1. twofold-coordinated O with a dangling bond (bonded to two Hf) near the a-HfO2/monolayer-WS2 interface, depth in a-HfO2 = 1.5 Å, relative to interface 2: HSE06+D3(BJ) (remark: one site in one model; a metastable level; this method missed its lab check) trap energy above the valence band of 1L WS2, +1/0 transition 0.15 eV, trap energy above the valence band of 1L WS2, 0/-1 transition 0.06 eV